C10H8ClP3 (P-1) | r²SCAN+rVV10 | hole effective mass mh* harmonically averaged over directions: 1.888 m_e
orthorhombic KHg₂Cl₅ (Immm, no. 71) | vdW-DF-cx (remark: doubtful: it relaxed to a cell whose proportions differ from the given one's by over 8%) | hole effective mass mh* harmonically averaged over directions: 3.129 m_e
Li2Ba2AsBi (P-6m2) | WC | hole effective mass mh* harmonically averaged over directions: 0.207 m_e
orthorhombic CrFCl₂ (Immm, no. 71), +2% biaxial strain in the (001) plane, other dimensions held | DFT-HSE06 | hole effective mass mh* harmonically averaged over directions: 1.912 m_e | largest single-site spin moment (m_max): 2.938 μB
monoclinic C₆N₄ (P2₁/c, no. 14) | GLLB-SC (remark: doubtful) | hole effective mass mh* harmonically averaged over directions: 2.297 m_e
ZrSiC2 (P63mc) | GLLB-SC | hole effective mass mh* harmonically averaged over directions: 0.930 m_e
ZrTiO4 (I41md), at 3 GPa | DFT-PBEsol | hole effective mass mh* harmonically averaged over directions: 2.041 m_e
monoclinic ordered Sn₀.₇₅Si₀.₂₅SSe (P2/m, no. 10), -0.75% biaxial strain in the (100) plane | rev-vdW-DF2 | hole effective mass mh* harmonically averaged over directions: 0.484 m_e | E(ε) − E(0): 1.245 meV atom⁻¹ | average in-plane stress (tensile positive): -1.088 GPa
monoclinic C₂H₆Hg₂O₆S₂ (C2/c, no. 15), at 6 GPa | r²SCAN+D3(BJ) | hole effective mass mh* harmonically averaged over directions: 1.639 m_e
monoclinic NOFCl₂ (P2₁/c, no. 14) | r²SCAN+D3(BJ) (remark: doubtful) | hole effective mass mh* harmonically averaged over directions: 3.518 m_e
cubic LiLuNiPb (F-43m, no. 216) | DFT (LDA) | hole effective mass mh* harmonically averaged over directions: 0.229 m_e
monoclinic C₆H₆IP (P2₁/m, no. 11) | rVV10 | hole effective mass mh* harmonically averaged over directions: 2.682 m_e
monoclinic C₆H₈Cl₂N₂Pt (P2/c, no. 13) | DFT-HSE06 (remark: doubtful) | hole effective mass mh* harmonically averaged over directions: 0.668 m_e
monoclinic ordered Sn₀.₅Ge₀.₅S₀.₅Se₀.₅ (Pm, no. 6), +2.25% shear strain between [100] and [001] | rev-vdW-DF2 | hole effective mass mh* harmonically averaged over directions: 0.279 m_e | E(ε) − E(0): 0.693 meV atom⁻¹ | shear stress τ: 0.410 GPa
crystalline borazine (BNH₂), at 1.5 GPa | r²SCAN+D3(BJ) | hole effective mass mh* harmonically averaged over directions: 6.072 m_e
monoclinic C₄Se₆ (P2₁/c, no. 14) | DFT-PBEsol | hole effective mass mh* harmonically averaged over directions: 1.336 m_e
Al6BAs7 (R3m), +2.25% biaxial strain in the (0001) plane | DFT-r2SCAN | hole effective mass mh* harmonically averaged over directions: 0.222 m_e | E(ε) − E(0): 11.40 meV atom⁻¹ | average in-plane stress (tensile positive): 3.618 GPa
rhombohedral CdBeSSe (R3m, no. 160) | DFT-PBEsol | hole effective mass mh* harmonically averaged over directions: 0.348 m_e
rhombohedral perovskite LaAlO₃, +4.5% shear strain between [0001] and [11-20] | DFT (LDA) | hole effective mass mh* harmonically averaged over directions: 1.415 m_e
trigonal CsInZnF₆ (P312, no. 149) | DFT-PBEsol (remark: doubtful) | hole effective mass mh* harmonically averaged over directions: 5.803 m_e
rhombohedral Rb₂CaSe₂O₈ (R-3m, no. 166) | GLLB-SC (remark: doubtful) | hole effective mass mh* harmonically averaged over directions: 7.039 m_e
cubic Ag₃TlZrS₄ (P-43m, no. 215), on the lattice of Ag3TlTiS4 | WC | hole effective mass mh* harmonically averaged over directions: 0.754 m_e
face-centered cubic Xe | PBEsol+D3+SOC | hole effective mass mh* harmonically averaged over directions: 1.306 m_e
rhombohedral MgLa₂SiO₆ (R-3, no. 148) | DFT-PBEsol | hole effective mass mh* harmonically averaged over directions: 1.757 m_e
monoclinic HfZrSeO₅ (Pm, no. 6), -1.5% uniaxial strain along [010] | r²SCAN+D3(BJ) (remark: doubtful) | hole effective mass mh* harmonically averaged over directions: 0.577 m_e
triclinic C₁₀H₁₄O₄Pt (P-1, no. 2) | DFT-HSE06 (remark: doubtful) | hole effective mass mh* harmonically averaged over directions: 1.935 m_e
rhombohedral AgBC₄PN₃ (R3m, no. 160), +1.2% uniaxial strain along [11-20] | DFT-r2SCAN (remark: doubtful) | hole effective mass mh* harmonically averaged over directions: 2.208 m_e
rhombohedral HgB₂GeO₆ (R-3, no. 148) | rSCAN | hole effective mass mh* harmonically averaged over directions: 1.711 m_e
rhombohedral KCN (R3m, no. 160) | TM | hole effective mass mh* harmonically averaged over directions: 3.716 m_e
hexagonal diamond Si | DFT-PBEsol (remark: doubtful: the gap is so narrow that the bands may be inverted) | hole effective mass mh* harmonically averaged over directions: 0.263 m_e [measured: Si (phase not stated): hole mass 0.16 m_e (smallest effective mass)]
anatase-type SnO₂ (I4₁/amd, no. 141) | DFT (LDA) (remark: doubtful) | hole effective mass mh* harmonically averaged over directions: 3.335 m_e
monoclinic PNO₂F₆ (C2/m, no. 12), at 0.5 GPa | rev-vdW-DF2 (remark: doubtful) | hole effective mass mh* harmonically averaged over directions: 8.479 m_e